Task: estimate the LAK on r2SCAN geometries result for an In atom (bonded to 5 O; 3.34 Å from the defect) at interstitial H (charge -1; as H on metal; nearest metals In at 1.9 Å, In at 2.3 Å, Ga at 3.2 Å, In at 3.2 Å and In at 3.3 Å) in reduced-density amorphous InGaZnO$_{4}$ (ρ = 5.53 g cm⁻³) (remark: such values missed their lab check, which had only other elements; a learned potential made the glass; usually not the lowest form at this charge).
Answer: quadrupole coupling C_Q of ¹¹⁵In 266 MHz

Task: estimate the r²SCAN result for an In atom (bonded to 5 O; to 6 O without the defect; 3.89 Å from the defect) at an O vacancy (charge +2; the missing O was bonded to 2 In and 1 Zn; nearest metals In at 2.1 Å, Zn at 2.2 Å, In at 2.6 Å, In at 3.3 Å and In at 3.4 Å) in amorphous multicomponent oxide with In, Ga and Zn cations in a mole ratio of 10:1:1 (remark: such values missed their lab check, which had only other elements; a learned potential made the glass).
Answer: quadrupole coupling C_Q of ¹¹⁵In 157 MHz and field-gradient asymmetry η 0.56

Q: What does HSE06 on r2SCAN geometries give for an In atom (bonded to 5 O at 2.05 to 2.15 Å) in amorphous multicomponent oxide with In, Ga and Zn cations in a mole ratio of 2:1:1 (defect-free quenched configuration #5) (remark: such values missed their lab check, which had only other elements; a learned potential made the glass)?
A: The quadrupole coupling C_Q of ¹¹⁵In is 180 MHz.

Q: What does LAK on r2SCAN geometries give for an In atom (bonded to 6 O; 3.21 Å from the defect) at interstitial H (charge +1; as a hydroxyl; nearest metals In at 2.5 Å, In at 2.5 Å, In at 2.7 Å, In at 2.8 Å and In at 2.9 Å) in amorphous In2O3 (remark: such values missed their lab check, which had only other elements; a learned potential made the glass; the sign means little, as η is near 1)?
A: The quadrupole coupling C_Q of ¹¹⁵In is -118 MHz.